Computed values

GFN1-xTB (tight binding) run on Al5As3P2 (space group C2) finished: shear modulus (VRH average) = 32.79 GPa, Young's modulus E in the Hill approximation = 84.83 GPa, VRH Poisson's ratio = 0.293, Vickers hardness predicted by an empirical model = 4.951 GPa, polycrystalline P-wave velocity = 5.866 km/s, S-wave velocity of the polycrystalline material = 3.171 km/s
DFT (r2SCAN) run on magnesium zinc sulfide (MgZn3S4) (space group Amm2) finished: lowest optical phonon frequency at Γ (imaginary shown as negative) = 69.39 cm⁻¹, ⟨ε∞⟩ = 4.981, polarization-averaged long-wavelength refractive index = 2.232